Simulation summary

We ran r²SCAN+rVV10 shifted to the HSE06 gap on CdScInCl6 (P312) and found that its refractive index at 589 nm (across c) is 1.95 and its refractive index at 589 nm (along c) is 1.96.